At the DFT (PBEsol) level, Rh6CuNiAl4 (I4/mmm, #139) (remark: doubtful: the cell and its end members may not have kept one structure) shows a mixing energy relative to Rh3CuAl2 and Rh3NiAl2 in the P4/mmm structure of -0.800 meV/atom.